Formula, Symmetry, Case, Theory, Remark, Result
monoclinic Li2ThTl2S4, "C2/m, monoclinic", "Bi(S) (next to 1 Li), 1 in every 16 substituted", r²SCAN+rVV10, doubtful: it includes the strain energy of another functional's geometry, substitutional energy 3.72 eV
hexagonal Nb6FeAs2, "P-62m, hexagonal", "(10-10)-oriented surface, film 18.3 angstroms in thickness", optB88-vdW, -, electronic density of states near the Fermi level (within about 0.2 eV) 0.794 states/eV per atom
Zr3FeSi3, C2/m, "Ge substituting for Si (next to 3 Fe), 1 in 18", DFT-PBEsol, -, unit-cell parameter a 9.865 Å; unit-cell parameter b 3.836 Å; lattice constant c 12.81 Å; mean distance between the dopant and its 3 nearest neighbours 2.315 Å; change in average atomic volume 0.339 %
rhombohedral Mg2PbMnO6, "R3, rhombohedral", "neutral Vac(Mg) (site 2 of 2), 40-atom simulation cell", DFT-r2SCAN, -, net spin magnetization integrated over the cell 10 μB; largest atomic spin magnetic moment 2.576 μB
monoclinic Sc6Zr2O, "C2/m, monoclinic", "(1 0 0)-oriented surface, film 5.8 angstroms in thickness", DFT-PBEsol, -, surface energy 1.47 J m-2
LaBr3, -, "(0001) film, about 11 Å thick, with I for the outermost Br", DFT-HSE06, -, E_vac − E_CBM 2.85 eV
monoclinic TaV2N, "C2/m, monoclinic", -, AM05, -, electronic density of states near the Fermi level (within about 0.2 eV) 0.577 states/eV per atom; ⟨vF⟩ 3.296 10⁵ m/s
monoclinic BaUTe4, "C2/m, monoclinic", "(1 0 0)-oriented surface, film 6.1 angstroms in thickness", DFT-PBEsol, -, surface energy 0.43 J m-2